First-principles data

BEEF-vdW on rescaled rev-vdW-DF2 geometries gives inward diffusion of H at the Si-terminated C54-TiSi2(111) surface (axes a < b < c, the most weakly bound atom of an adsorbed layer of 10.3 H atoms/nm² (7 per cell), with the others left on the surface, from its most stable site on the surface to that up to 2.15 Å deep) (remark: not checked against measurements; the clean surface is partly reconstructed; the shallow and deep sites lie at nearly one depth; the layer reconstructs the surface, and other reconstructions may be lower) an overall barrier (without zero-point energy) of 1.13 eV. LAK on r2SCAN geometries predicts that an In atom (neighbours O at 2.02, 2.06, 2.07 and 2.21 Å; nearest metal Zn at 3.22 Å; 4.46 Å from the defect) at an O vacancy (charge +1; the missing O was bonded to 1 In and 3 Zn; nearest metals In at 2.2 Å, Zn at 2.2 Å, Zn at 2.3 Å, Zn at 2.5 Å and Zn at 3.7 Å) in amorphous phase of In-Ga-Zn-O with 2:1:2 cation stoichiometry (remark: a learned potential made the glass; it may ionize in a larger cell; this form is never the stable one in HSE06) has a net s spin on the atom (in its PAW sphere) of 0.002 electrons, a net p spin on the atom (in its PAW sphere) of 0.001 electrons and a net d spin on the atom (in its PAW sphere) of 0.001 electrons. HSE06 gives ruthenium on the molybdenum site (Ru_Mo) in 3R-molybdenum disulphide (No. 160) a highest stable charge of 1 e. rev-vdW-DF2 predicts that the reaction Mo((CH3)3CN)2(NH)* → Mo((CH3)3CN)2N* + H* on Mo/N-terminated β-Mo2N(001) (remark: this method missed its lab check; the program warned about an electronic state) has an activation barrier from the adsorbed reactant of 1.15 eV. r2SCAN gives an H on metal at interstitial H (charge -1) in amorphous In-Ga oxide (In:Ga = 1:1) (remark: such values missed their lab check, which had only other elements; a learned potential made the glass; some sites include a lasting rearrangement of the glass; most sites probably have a lower form) a size of the quadrupole coupling C_Q of ²H (mean over 16 sites) of 0.070 MHz, a size of the quadrupole coupling C_Q of ²H (lowest of 16 sites) of 0.041 MHz, a size of the quadrupole coupling C_Q of ²H (highest of 16 sites) of 0.105 MHz, a scatter (1σ) of the size of the quadrupole coupling C_Q of ²H (over 16 sites) of 0.020 MHz, a size of the quadrupole coupling C_Q of ²H (mean over the 3 sites where it's bonded to 2 In) of 0.057 MHz and a size of the quadrupole coupling C_Q of ²H (mean over the 8 sites where it's bonded to 1 In and 1 Ga) of 0.081 MHz. r2SCAN+rVV10//rev-vdW-DF2 gives dissociation of adsorbed SiF2I2 into adsorbed SiF2I and an adsorbed I atom on Si-terminated IrSi(011) (axes b < a < c) (remark: the same calculation in rev-vdW-DF2 missed its lab check) an activation barrier from the adsorbed reactant of 0.29 eV and an energy of the transition state relative to the gas-phase reactant of -0.42 eV. r2SCAN predicts that P at the coincidence boundary between Mo (110) and 3C-SiC (111) terminated by Si (solute coverage 1 atom per 0.84 nm², 6:5 coincidence cell, 19.5° rotation, SiC strained 2.3% and 0.2%) (remark: this method missed its lab check; an idealized interface, with no sites tried inside the SiC; includes a transfer of charge that parted faces wouldn't have) has a Rice-Wang change in the work of separation per solute atom (negative if embrittling) (solute on the SiC fracture surface) of -0.79 eV and a change in the work of separation per area (solute on the SiC fracture surface) of -0.15 J/m². LAK on r2SCAN geometries gives a Zn atom (bonded to 4 O; 3.43 Å from the defect) at an O vacancy holding one H (charge +1; as H on metal; the missing O was bonded to 1 In, 2 Ga and 1 Zn; nearest metals Ga at 1.9 Å, Ga at 2.2 Å, In at 2.3 Å, Zn at 2.5 Å and Ga at 3.0 Å) in amorphous InGaZnO4 of low density (4.75 g/cm³) (remark: such values missed their lab check; a learned potential made the glass; the sign means little, as η is near 1) a quadrupole coupling C_Q of ⁶⁷Zn of -17.8 MHz.